{"compound": "B4 Ir5 Y2(010) surface", "space_group": "#69", "system": "terminated by half a layer of Y2Ir, with 2 B beneath", "method": "r²SCAN", "work function [eV]": 3.58}